hexagonal Zr₅Ge₃ (P6₃/mcm, No. 193); DFT (r2SCAN); cell length a: 8.083 Å; unit-cell edge length c: 5.616 Å; vs lab value: a = 8.01 Å (D8_8)
HCN adsorbed on α-cristobalite SiO2(101) with 4.9 single silanols per nm², coverage 0.61 per nm², intact; r²SCAN+rVV10; net Bader charge of the adsorbate: 0.01 e; adsorption-induced vacuum level shift: -0.08 eV
bare Mo(110), Cl atom (in Cl2Ti; bonded to Ti, and to 3 Mo of the surface) of the adsorbed product of the step TiCl3* → TiCl2* + Cl* (earlier: TiCl4 dissociates at its bond to Cl), coverage 0.89 per nm²; RPBE ΔSCF on r²SCAN+rVV10 geometries (remark: its lab check passed, but had no case like this; the product may have lower forms); Cl 2p3/2 core-electron binding energy (CEBE) from EF on a scale anchored to one measured line: 199.86 eV
amorphous porous organosilicate (SiCOH) with a 2:3 molar ratio of methyl groups to silicon (Si₂₇C₁₈O₄₅H₅₄ structural model), reaction Si-CH3 + H2 → Si-H + CH4 of one molecule with one Si-CH3 bond, final state, single site selected for low ETS, initially d(Si–C) = 1.84 Å, attacked Si bonded to 3 O + 1 C, leaving C to 3 H + 1 Si at θ = 110°, 111°, 111° from this bond; r²SCAN+rVV10 (remark: the glass is a bond-switching model); partial charge of the attacked silicon from Bader analysis: 3.12 e; atoms-in-molecules (AIM) net charge of the molecule's attacking hydrogen: -0.67 e
cubic LiPdAl₂ (Fm3̄m, No. 225), r2SCAN-relaxed structure; PBEsol + Boltzmann transport with a constant relaxation time (remark: the same calculation in r2SCAN missed its lab check on Hall coefficients for a constant mean free path); ordinary Hall coefficient for ωcτ ≪ 1 at 295 K (RH < 0 for electrons): 1.63 ×10⁻¹⁰ m³/C
aqueous Mo-O scission with H₃PO₄ as the etching species (MoO₂(OH)-OMoO₂OH cluster for MoO₃), 3 extra explicit H2O, [etchant] = 1 M, incoming ligand coordinates to the metal first; ωB97M-V/C-PCM//B3LYP-D4 (remark: this method missed its lab check; the metal has fewer neighbors than in many solids, so may react far more easily than its film; the metal may hold too few waters; ωB97M-V's barriers on metals are below measured ones; forms with a further bridge, which can be much lower, were left out); ΔG‡(25 °C, largest rise from reactants or any earlier minimum): 27.2 kJ mol⁻¹; decadic logarithm of the Eyring–Polanyi rate per bond in s⁻¹ at 25 °C with etchant at 1 mol dm⁻³: 8.0
reconstruction of the F-bearing fluorinated (1̄11) facet of m-ZrO₂, with 2.3 O removed per nm² and 2 F put in place of each, simulation cell with a 1.33 nm² cross-section parallel to the surface; HSE06//r²SCAN+rVV10 (remark: a rebuilt layer, which a real surface needn't reach); surface-modification-induced change in vacuum level relative to the electrostatic potential at the slab center: -0.33 eV
Sn substituting for one Ta atom at a depth of 1.3 Å in Al-terminated Al₃Ta(110), Sn moves off-site on relaxation; rev-vdW-DF2 (remark: this method missed its lab check on pure metals); substitutional energy of Sn at the Ta site (reference states: crystalline α-Sn and Ta): 1.55 eV; segregation energy E_seg with respect to the same type of site at a depth of 4.0 Å (negative if this site is favoured): -1.10 eV
amorphous-phase InGaZnO₄, Zn atom (bonded to 4 O; 3.48 Å from the defect) at an O vacancy holding two H (charge +2; as one H on metal and a hydroxyl; the missing O was bonded to 2 Ga and 1 Zn; nearest metals Ga at 2.0 Å, Zn at 2.1 Å, Ga at 2.5 Å, Ga at 3.1 Å and In at 3.4 Å); DFT (r2SCAN) (remark: such values missed their lab check; a learned potential made the glass); ⁶⁷Zn quadrupolar coupling constant C_Q: 14.9 MHz; asymmetry parameter η of the electric field gradient tensor: 0.35
aqueous equilibrium [In(C6H5N3)(H2O)5]³⁺ + H2O ⇌ [In(C6H4N3)(H2O)6]²⁺ + H⁺, ligand, in any protonation state: benzotriazole; ωB97M-V/C-PCM//B3LYP-D4 with no outer waters and a literature proton hydration energy (remark: the same calculation in ωB97M-V/SMD missed its lab check); acid dissociation constant (pKa) at 25 °C: -4.2
aqueous [B(OH)3-OSiH3]⁻, prior to attack on the bond marked by the dash; B3LYP-D4/C-PCM (remark: continuum solvation is poor at so high a charge); B–O_LG distance (LG: leaving group): 1.493 Å
F⁻-induced rupture of the Ge–Ge bond in the model SiGe cluster GeH(GeH₃)(SiH₃)-GeH₃ in water, 3 additional explicit water molecules, 1 M etchant, direct pathway without adduct formation; r²SCAN-D4/SMD//B3LYP-D4 (remark: this method missed its lab check; the change with temperature is unreliable; ωB97M-V's barriers for Ge and SiGe are far above those from measured etch rates); decadic logarithm of the Eyring–Polanyi rate per bond in s⁻¹ at 80 °C with etchant at 1 mol dm⁻³: -11.3